Simulation summary

1. Nb5WOs2 (P3121), (10-11) surface: r2SCAN surface energy 2.94 J/m²
2. pyrochlore Gd2O7Sn2, (111)-oriented surface: r2SCAN surface energy 1.38 J/m²
3. tetragonal Ru4SiSnTi2 (No. 123), (100)-oriented surface: r2SCAN (remark: may be polar) surface energy 2.39 J/m²
4. orthorhombic AlNTi3 (No. 63), (010)-oriented surface: r2SCAN surface energy 2.38 J/m²
5. TiW2B4 (Pmma), (001) surface: r2SCAN surface energy 2.70 J/m²
6. rhombohedral CMgN2 (No. 166), (01-12)-oriented surface: r2SCAN+rVV10 surface energy 0.69 J/m²
7. zinc-blende CuI, (100)-oriented surface: r2SCAN+rVV10 surface energy 0.25 J/m²
8. Li2TaO3 (Immm), (001) surface: r2SCAN surface energy 1.05 J/m²
9. orthorhombic GaSi3Ta5 (No. 62), (001)-oriented surface: r2SCAN surface energy 2.14 J/m²
10. trigonal AsN3Zr3 (No. 162), (2-1-12)-oriented surface: r2SCAN surface energy 1.06 J/m²
11. orthorhombic Be3Te4Zn (No. 31), (100)-oriented surface: r2SCAN+rVV10 surface energy 0.49 J/m²
12. NiAs-type BiNi, (20-21)-oriented surface, spin-paired calculation: r2SCAN surface energy 0.64 J/m²
13. CaLa2SnO6 (R-3), (10-14) surface: r2SCAN (remark: perhaps lowered by a distortion) surface energy 0.96 J/m²
14. monoclinic Ir2O12S3 (No. 14), (100)-oriented surface: r2SCAN surface energy 0.96 J/m²
15. cubic CdSc2Te4 (No. 227), (311)-oriented surface: r2SCAN+rVV10 surface energy 0.60 J/m²
16. Mg2Ni2Ta2O9 (P3c1), (10-10) surface: r2SCAN+U surface energy 1.29 J/m²